Within HSE06, the (010) surface of RuCo5Al6 (Cmmm) (12.1 Å film) is found to have a workfunction of 4.68 eV.
Within PBEsol, M-gadolinium tantalate is found to have a maximum local spin moment of 6.871 μB.
Within r2SCAN, a Nb-on-Sb substitution (Nb_Sb) in CuSbS (Pnma) (site fraction 1/8) is found to have a length of lattice vector a of 11.94 Å, a b of 3.996 Å, a c-axis lattice parameter of 5.497 Å, a ⟨d⟩ from the doped site to its 4 NNs of 2.678 Å and a volume change per atom of -2.834 %.
Ta2NbSi2 (P4/mbm) was studied in PBEsol, where its cell volume per atom equals 15.5 A^3/atom.
Within r2SCAN, a neutral Ag antisite on the Cr site (Ag_Cr) in AgCrTiS4 (I212121) (28-atom cell, chemical potentials of the pure elements) is found to have a ΔEf of 3.40 eV.
Within EAM (force field), the (110) surface of TaMo2 (P4/mmm) (4.5 Å film) is found to have a specific surface energy of 2.14 J m⁻².
Within PBEsol, a neutral Ru antisite on the Pt site (Ru_Pt) (site 1 of 2) in Mo3RuIrPt (Amm2) (36-atom cell, chemical potentials of the pure elements) is found to have a ΔEf of 0.42 eV.
Sc3Sn4Si (P-6) was studied in r2SCAN, where its cell volume per atom equals 22.9 A^3/atom.
Within HSE06, Li2AuSn2(001) surface (I41/amd) (14.7 Å thick film) (remark: doubtful: it includes the strain energy of another functional's geometry) is found to have a specific surface energy of 1.03 J m⁻².
Within r2SCAN, Mg2CoSn(0001) surface (P63/mmc) (8.6 Å thick film) is found to have a mean density of states in a window of roughly ±0.2 eV centred on EF of 0.465 states/eV per atom.
A Cr-on-Te substitution (Cr_Te) (3-fold site) in β-arsenic tritelluride (site fraction 1/21) was studied in r²SCAN+rVV10, where its ⟨d⟩ from the doped site to its 3 NNs equals 2.676 Å and its volume change per atom equals -2.134 %.
Within HSE06, a film with its surfaces parallel to the (11-20) planes of YNi2Ga (approximately 12 Å thick, indexed in the ordered unit cell, with In on the outermost Ga sites) is found to have a calculated band-gap energy of 0.00 eV.
An isolated sheet of CoAsO4 (C2/m) (4L) was studied in HSE06+D3, where its electron effective mass equals 0.80 m_e.
Within PBEsol, an isolated sheet of aluminium sulfide (Al2S3) is found to have an E_vac − E_VBM of 6.90 eV.
A neutral interstitial C atom (C_i) in YNi4Zn8 (C2/m) (26-atom cell, chemical potentials of the pure elements) was studied in PBEsol, where its ΔEf equals 2.17 eV.
Within r2SCAN, Ni7AgAu4In4 (P-43m) is found to have a mass per unit volume of 12.31 g/cm^3, a mean nearest-neighbour distance of 2.648 Å, a length of lattice vector a of 6.198 Å, an average distance from Ni to its 8 nearest neighbors of 2.675 Å and an average distance from Ag to its 8 nearest neighbors of 2.753 Å.
Within r2SCAN, CaHfN2 (R-3m) is found to have a formation energy of -1.82 eV/atom.
Within PBEsol, a neutral interstitial N atom (N_i) in ZrTiCSe (P-6m2) (32-atom cell, chemical potentials of the pure elements) is found to have a ΔEf of 1.46 eV.
Within r2SCAN, the (0001) surface of D019 Ti3Sn (P63/mmc) (7.0 Å film) is found to have a workfunction of 4.26 eV.
SrMn2F6(010) surface (C2/m) (8.1 Å thick film) was studied in r²SCAN+rVV10 (remark: not the ground state; doubtful: it includes the strain energy of another functional's geometry), where its specific surface energy equals 0.54 J m⁻².
Within PBEsol, a Sn-on-Fe substitution (Sn_Fe) in L10 NiFe (P4/mmm) (site fraction 1/16) is found to have a mean density of states in a window of roughly ±0.4 eV centred on EF of 0.795 states/eV per atom, a spin polarisation near the Fermi level of -31.90 %, a total spin moment per cell of 47.6 μB and a maximum local spin moment of 2.654 μB.
Within r²SCAN+D3(BJ)-ATM, half-Heusler TiRhSb(110) surface (10.7 Å thick film) is found to have a calculated band-gap energy of 0.20 eV.
Within PBEsol, Ba2SrAg(100) surface (Pnma) (8.5 Å thick film) is found to have a mean density of states in a window of roughly ±0.2 eV centred on EF of 1.214 states/eV per atom.
A neutral P interstitial in Ga2AlNP2 (Cm) (36-atom cell, from the pure elements) was studied in HSE06 (remark: doubtful: it includes the strain energy of another functional's geometry), where its ΔEf equals -1.68 eV.
Within PBEsol, L10 NiPt is found to have a length of lattice vector a of 2.681 Å, a c-axis lattice parameter of 3.569 Å, a mass per unit volume of 16.42 g/cm^3, a mean nearest-neighbour distance of 2.604 Å and an average distance from Ni to its 12 nearest neighbors of 2.630 Å.
Within r2SCAN, a Ta-on-Ge substitution (Ta_Ge) in A15 niobium-germanium (site fraction 1/8) is found to have a mean density of states in a window of roughly ±0.4 eV centred on EF of 0.912 states/eV per atom.
Within r2SCAN, CrMn2Ni(110) surface (P4/mmm) (4.1 Å thick film) (remark: doubtful) is found to have a workfunction of 4.61 eV.
Within PBEsol+SOC, CoOs3Ga (Cm) is found to have a mean density of states in a window of roughly ±0.4 eV centred on EF of 1.014 states/eV per atom and an excess enthalpy over a mechanical mixture of I4/m Os4Ga and I4/m Co4Ga of -5.864 meV/atom.
Within PBEsol, a (001) film of Ni8Ga2Sb (about 11 Å thick (on the ordered crystal's own axes), with Pt for the outermost Ni) is found to have a mean density of states in a window of roughly ±0.2 eV centred on EF of 0.846 states/eV per atom.
Within optB88-vdW, a neutral Lu-on-Rh antisite (next to 6 Lu and 3 Sn) in LuRhSn (P31m) (27-atom cell, from the pure elements) (remark: doubtful: it includes the strain energy of another functional's geometry) is found to have a ΔEf of 2.92 eV.
Within LDA, a neutral Ge antisite on the Sn site (Ge_Sn) in SnGeBi2Te5 (R3m) (36-atom simulation cell) is found to have a calculated largest spacing between adjacent energy levels near the Fermi level of 0.298 eV and a calculated HOMO-LUMO energy gap ΔEHL of 0.298 eV.
Within HSE06, an In-on-Ti substitution (In_Ti) in MAX-phase Ti2GaN (site fraction 1/16) is found to have a substitution energy E_sub of 4.20 eV.